Crystal  Space group  System  Method  Remark  Result
gaseous V(OH)4  -  name: tetrahydroxovanadium  ωB97M-V without VV10//ωB97X-D3(BJ)  not checked against measurements  isotropic static electronic polarizability 8.02 Å3
amorphous gallium-zinc oxide (5:1 Ga:Zn)  -  O atom (bonded to 3 Ga; 3.59 Å from the defect) at an O vacancy (charge 0; the missing O was bonded to 3 Ga; nearest metals Ga at 1.4 Å, Ga at 1.5 Å, Ga at 2.1 Å, Ga at 3.2 Å and Ga at 3.3 Å)  DFT (r2SCAN)  such values missed their lab check; a learned potential made the glass  ¹⁷O QCC (C_Q) 6.29 MHz; EFG asymmetry parameter η 0.27
Pt₄BaGe₁₂  Im3̄  after r2SCAN structural relaxation  LAK  -  ρλ at constant λ 19.2 ×10⁻¹⁶ Ω m²
Rh-site Mn at the coincidence interface of RhAl(110) on O-terminated α-quartz SiO₂(0001)  -  solute at the most compressed of the Rh sites, 1.25 nm² of interface per solute, matching 10:6 surface unit cells, rotated 0°, SiO₂ at 0.9% and -1.1% strain  DFT (r2SCAN)  not checked against measurements; an idealized interface, with no sites tried inside the SiO2; the partner has distorted  solute binding energy relative to a substitutional site in bulk RhAl, negative if bound -0.59 eV
TiN(111), with a full layer of NH in the places of the next N versus amorphous SiO2 with 4.1 OH per nm²  -  initial uptake of MoCl5 with no inhibitor, precursor partial pressure 10 Pa  transition-state theory on rev-vdW-DF2//r2SCAN+rVV10 (no better than guessing on published processes)  this method missed its lab check on sticking probabilities; first steps on ideal surfaces, not a film's selectivity; one patch of a glass that a learned potential made; the limits are for a further step that takes 1 s or no time; the slab has a lower form; this approach missed its lab check on selectivity; uptake on NH-covered TiN may be too high; uptake on SiO2 may be too low  lower limit of log10 of the uptake rate on NH-covered TiN over that on SiO2 (400 °C) -0.2; upper limit of log10 of the uptake rate on NH-covered TiN over that on SiO2 (400 °C) 2.5
free-standing Hf₀.₅Zr₀.₅O₂ slab (parent phase: monoclinic P21/c, orientation: (111), cation layers: 2)  -  alternating Hf and Zr planes, in-plane lattice parameters relaxed, as-cut areas used, clean surfaces  one-shot HSE06 on r2SCAN+rVV10 orbitals and geometries  not checked against measurements; the film left that phase as it relaxed, and what it became depends on the search  slab energy in excess of the bulk crystal divided by the total area of both surfaces 0.856 J/m²; energy difference E − E_m (m: bulk monoclinic P21/c phase) 654.3 meV per cation
oxygen interstitial close to the amorphous HfO₂/amorphous InGaZn₄O₇ interface  -  distance to interface 1 = 1.2 Å, in a-HfO₂, CN(O) = 2 at q = +2, CN(Hf) = 2 and CN(Zn) = 1 at q = -2  DFT (r2SCAN)  one site in one model; one charge is only metastable; the glass itself may hold the carrier; the defect moves or rebonds away from this site; its depth differs with its charge; the same calculation in HSE06 missed its lab check  (+2/0) charge transition level above the a-InGaZn₄O₇ VBM 0.11 eV
amorphous In-Ga-Zn-O (In:Ga:Zn = 3:2:1)  -  O atom (neighbours Ga at 1.84 Å (which has 4 O), Ga at 1.88 Å (4 O), Zn at 2.02 Å (5 O); H at 2.22 Å; 2.22 Å from the defect) at interstitial H (charge 0; as H on metal; nearest metals Zn at 1.7 Å, Zn at 2.3 Å, Ga at 2.9 Å, Ga at 3.2 Å and Ga at 3.3 Å)  LAK on r2SCAN geometries  a learned potential made the glass; the structure isn't a minimum in HSE06; this form is never the stable one in HSE06  A_iso(¹⁷O) -48.4 MHz; ¹⁷O hyperfine coupling A_xx (smallest-magnitude principal value) -30.5 MHz; oxygen-17 principal hyperfine parameter A of intermediate magnitude -30.8 MHz; ¹⁷O hyperfine tensor eigenvalue of greatest magnitude -84.1 MHz
bare (111)-oriented rhodium surface  -  Ru atom (bonded to 7 C, and to 3 Rh of the surface) of intact adsorbed Ru(EtCp)2, adsorbate coverage of 1.01 per nm²  RPBE ΔSCF on r2SCAN+rVV10 geometries  not checked against measurements; partly dissociated, with a bond stretched by over 18%; less sure for a transition metal in a compound  core-level Ru 3d5/2 binding-energy shift (relative to Ru bonded to 10 C in gaseous Ru(EtCp)2, after adding the adsorbate-free surface's work function) -0.53 eV
Al substitutional at the W site of freestanding single-layer 2H-WS₂  -  -  r2SCAN+rVV10 + spin-orbit coupling  such values missed their lab check  (2-/-) defect level above the top of the valence band 1.85 eV; (2-/-) defect level below the bottom of the conduction band -0.14 eV; absolute (-1/-2) transition level (vacuum level = 0) -3.87 eV
a Si dangling bond (backed by two Si and one Ge) near the interface of SiO2 on Si0.75Ge0.25(110) strained to Si  -  0.8 Å into the Si0.75Ge0.25 from interface 2, total charge 0, reaction: Si• + H2 → Si-H + H  DFT (r2SCAN)  one path at one site in one model; the released atom ends up bonded, not free; only H's modes are counted; the same calculation in HSE06 missed its lab check  ZPE correction to E_a,fwd with ordinary hydrogen (protium) -0.099 eV; ZPE correction to the forward barrier (D) -0.070 eV; ZPE correction to the reverse activation energy (H) -0.144 eV; zero-point shift of the backward barrier, ²H -0.102 eV; ZPE correction to ΔE_rxn with ordinary hydrogen (protium) 0.045 eV; reaction ZPE change, products minus reactants, with D 0.032 eV
IrF₃* → IrF₂* + F* on Ir(111)  -  -  harmonic transition-state theory on optB88-vdW//rev-vdW-DF2  the same calculation in rev-vdW-DF2 missed its lab check on barriers  200 °C forward rate constant, log10(k/s⁻¹) 7.5; 300 °C forward rate constant, log10(k/s⁻¹) 8.5; 400 °C forward rate constant, log10(k/s⁻¹) 9.3; lg(k_rev/s⁻¹) at 300 °C, site-normalised, unit coverages 9.5
polar o-phase (Pca21) HfO₂ (100) film with 6 layers of metal ions and vacuum on both sides  -  polar axis: c, adsorbate: O as peroxide, atoms added per face per cell: 1, cell area: 25 Å²  r2SCAN on r2SCAN+rVV10 geometries  not checked against measurements  specific surface energy (mean of both faces, relative to the crystal and free O2 at 0 K) 1.76 J/m²; ΔE vs. bulk m-phase (P21/c) and free O₂ at 0 K 523.4 meV per cation; E(parent bulk) − E(monoclinic P21/c bulk) 61.7 meV per cation; energy change on O₂ uptake by the bare film to form peroxide, per oxygen atom added (negative if favored) 0.087 eV; size of the vacuum-level shift from one face to the other 0.00 eV
Ba-doped, O-deficient tetragonal ZrO₂ (P42/nmc) with Ba on 3.12% of cation sites and compensating vacancies on 1.56% of O sites  -  Zr₃₁BaO₆₃ SQS supercell, one configuration, matched to the polar phase's (111) plane at -2% biaxial strain, own lowest-energy orientation  r2SCAN+rVV10  the tetragonal cell is distorted, and is tetragonal only on average  crystal volume per cation-sublattice site 33.97 Å3; mean of the two in-plane normal stresses (positive in tension) -2.0 GPa
indium gallium zinc oxide (ZnInGaO₄)  R3m  P_{In} defect  DFT (r2SCAN)  -  Bader charge of the P atom in charge state +2 3.57 e
reaction RuOBr₂(g) → RuOBr(g) + Br(g)  -  -  ωB97M-V//ωB97X-D3(BJ)  not checked against measurements; a ground state's spin is unsure  bond dissociation energy D_0 2.86 eV
Si  Fd-3m  cleavage through a sheet of interstitial Cu in the (111) plane, 1.95 Cu per nm² or 1 per 4 primitive cells of the plane, neutral cell, cut between atomic planes 2.36 Å apart  DFT (r2SCAN)  not checked against measurements; may depend on the slab's thickness; less certain, as the guest may lift the face's reconstruction  E_seg per Cu atom (bulk → relaxed cleavage surface, negative values weaken cohesion) -1.02 eV; relative change in relaxed cleavage energy compared with the pristine crystal -10.6 %; relaxed W_sep (total for the two surfaces) 2.71 J/m²
[CrF₂(H₂O)₄]⁺ dissolved in water  -  octahedral quartet, three unpaired electrons  B3LYP-D4/C-PCM with 12 explicit outer waters  -  average Cr–F bond length 1.897 Å; mean bond length ⟨Cr–O_w⟩ 2.020 Å; no. of H-bonds donated to outer H₂O 7; number of hydrogen bonds accepted from outer-sphere water molecules 4
β-Si3N4  P63/m  Ge on Si's site next to O on N's site, charge -1, on the N site with 3 Si at 1.73 Å  DFT (r2SCAN)  such values missed their lab check  N 1s initial-state CLS (binding-energy scale, perfect-crystal reference) of one atom at a distance of 1.8 Å from the defect centre -1.24 eV; initial-state E_B(defective) − E_B(pristine) for N 1s, averaged over 2 atoms 1.9 Å from the defect center -1.31 eV; N 1s initial-state CLS (binding-energy scale, perfect-crystal reference) of one atom at a distance of 3.1 Å from the defect centre -0.36 eV; initial-state E_B(defective) − E_B(pristine) for N 1s, averaged over 2 atoms 3.5 Å from the defect center -0.38 eV; N 1s initial-state CLS (binding-energy scale, perfect-crystal reference) of one atom at a distance of 3.6 Å from the defect centre -0.48 eV; initial-state E_B(defective) − E_B(pristine) for N 1s, averaged over 2 atoms 4.1 Å from the defect center -0.37 eV
GaF3(01-12) at its fivefold site  -  reaction Ga* + 3 F* + 3 Al(CH3)3(g) → Ga vacancy + Ga(CH3)3(g) + 3 AlF(CH3)2(g) at a top Ga atom (originally bonded to 5 F), 2.01 nm² cell  rev-vdW-DF2//r2SCAN+rVV10  r2SCAN+rVV10 missed its lab check on which materials etch  net reaction energy per atom removed 0.27 eV
W (110), bare  -  full inhibitor layer of 1,3-dimethylimidazol-2-ylidene (bound by IMe → C5H7N2* + ½ H2), in-plane cell area 1.48 nm², areal density of 3.4 molecules/nm²  optB88-vdW//r2SCAN+rVV10  r2SCAN+rVV10 missed its lab check on layers' densities and losses; the full layer is bonded otherwise than a lone molecule  mean reaction energy, ΔE_rxn, per molecule -2.30 eV; reaction energy of re-inserting the least stable molecule into the layer -1.79 eV
the reaction Al(acac)(CH3)* → Al(acac)* + CH3* on Al/Ir-terminated IrAl(110)  -  acac: acetylacetonate  harmonic transition-state theory on r2SCAN+rVV10//rev-vdW-DF2  the same calculation in rev-vdW-DF2 missed its lab check on barriers  200 °C forward rate constant, log10(k/s⁻¹) 6.2; 300 °C forward rate constant, log10(k/s⁻¹) 7.8; 400 °C forward rate constant, log10(k/s⁻¹) 8.9; lg(k_rev/s⁻¹) at 300 °C, site-normalised, unit coverages 7.4
Zn₅Y  P6/mmm  after r2SCAN structural relaxation  DFT (r2SCAN)  -  average Fermi velocity 8.22 ×10⁵ m/s
the reaction Mo(CH2CHCH2)Cp(CO)2* → Mo(CH2CHCH2)(CO)2* + (Cp)* on Mo(110) precovered with 4.6 H per nm²  -  1.75 nm² cell  rev-vdW-DF2  this method missed its lab check on clean surfaces' barriers; a bond is so stretched that an adsorbate may be little more than its pieces; an adsorbed state may be short-lived; DFT didn't follow the whole path  barrier height from the adsorbed reactant to the transition state 1.91 eV
C  Fd-3m  interstitial Mo, neutral, 1e20 defects/cm³  r2SCAN + T-matrix and Boltzmann transport  this method missed its lab check  lattice thermal conductivity at 300 K with defect scattering from force-constant changes only (defect mass neglected) 768 W m-1 K-1
HCl adsorbed on the Al-terminated Al₃Ti(110) surface  -  -  optB88-vdW//rev-vdW-DF2  the same calculation in rev-vdW-DF2 missed its lab check on binding energies  Gibbs free energy change on adsorption (harmonic) at 200 °C and 10 Pa 0.65 eV; Gibbs free energy change on adsorption (harmonic) at 300 °C and 10 Pa 0.84 eV; Gibbs free energy change on adsorption (harmonic) at 400 °C and 10 Pa 1.02 eV
Ni-substituted polar orthorhombic Hf₀.₅Zr₀.₅O₂ with Ni on 9.38% of cation sites and 4.69% of the O sites vacant to compensate it  -  fully relaxed, one Zr₁₅Hf₁₄Ni₃O₆₁ special quasirandom structure (SQS), single-domain, x_1 along the long axis and x_3 along P, with P referenced to fluorite  hybrid DFT (HSE06)  not checked against measurements  d33 -1.0 pm/V; d31 -0.5 pm/V; d32 -1.4 pm/V; d15 0.6 pm/V; d24 16.8 pm/V; effective piezoelectric coefficient d33,f of a clamped film along c -1.81 pm/V
clean Ge(001)-(2×1) apart from the reaction site  -  reaction PH2* → PH* + H* (decomposition of an adsorbed fragment; the group's H moves to a surface Ge atom that is three or more bonds from its site, and its P atom bonds to a surface Sn atom that is bonded to its site) at the two atoms of one dimer (Ge-PH2 and Sn-H), periodic surface cell, 2.56 nm²  HSE06-D3(BJ)//r2SCAN+rVV10  not checked against measurements  reaction energy, E(products) − E(reactants) 0.09 eV
4H-SiC  P63mc  Mg on Si's site next to interstitial H, 4H polytype, charge 0, spin 1/2, on the quasi-cubic site of Si, about C1 symmetry, nucleus: Si with 4 C at 1.86 to 1.91 Å, 1.87 Å from the atom with the most spin  r2SCAN on HSE06 geometries  -  site spin magnetisation (Voronoi-cell integration) 0.002 electrons
(Mg, Ti)-codoped w-AlN with Mg on 16.7% and Ti on 16.7% of cation sites  -  (0001) monodomain film, in-plane biaxial strain -2%, a single quasi-random Al₃₂Mg₈Ti₈N₄₈ configuration  DFT-LDA  not checked against measurements  33 component of the piezoelectric stress tensor e 1.50 C/m2; 31 component of the piezoelectric stress tensor e -0.73 C/m2; 15 component of the piezoelectric stress tensor e -0.41 C/m2; e31,f -1.37 C/m2
monolayer MoS2, with one top S in 16 missing  -  etch step HBr(g) → Br (on 1 Mo) + H (on 2 Mo) (HBr splitting its H-Br bond, starting over Mo and S), 1.40 nm^2 surface supercell  r2SCAN+rVV10  not checked against measurements  ΔE_ads before reaction (negative if bound) -0.27 eV; reaction energy ΔE_r from the isolated reactants to the product -0.20 eV
aqueous [ReO3F(H2O)2]  -  distorted octahedral, singlet  B3LYP-D4/C-PCM with no outer waters  -  r(O–H) for the most positive H 0.973 Å; zero-point vibrational energy 161.9 kJ mol⁻¹; CN of Re 6